When Mo3SSe7V [P3m1, #156] is calculated with DFT (r2SCAN), the net spin moment is 0.08 μ_B/atom.

We ran TM on Ta5VPt2 [P-4m2] (spins ferromagnetic) and found that its net spin moment is 0.09 μ_B/atom.

We ran DFT (PBEsol) on BaTaCoO6 [P312] (spins up-up-down) and found that its net spin moment is 0.07 μ_B/atom.

We ran DFT (r2SCAN) on Ag2AsMn2S6 [C2/m, #12] (ordered C2/m structure with 56% unlike-atom pairs) (remark: doubtful: the cells may differ in a second way, such as a distortion that only some of them made, so their differences needn't come from the stated change) and found that its net spin moment is 0.64 μ_B/atom.

When HfFePd6 [P4/mmm] (-1.6% biaxial strain in the (001) plane) is calculated with HSE12s, the net spin moment is 0.57 μ_B/atom.

When the barium strontium iridium oxide Ba2SrIrO6 [Fm-3m, #225] is calculated with DFT (LDA), the net spin moment is 0.23 μ_B/atom.

We ran hybrid DFT (HSE06) on the iron palladium sulfide FePdS2 [P-6m2, #187] (uniaxially strained by -1% along [0001]) and found that its net spin moment is 0.70 μ_B/atom.

When Gd2BiO2 [I4/mmm] (+1.5% shear strain between [100] and [001]) is calculated with hybrid DFT (HSE06), the net spin moment is 2.80 μ_B/atom.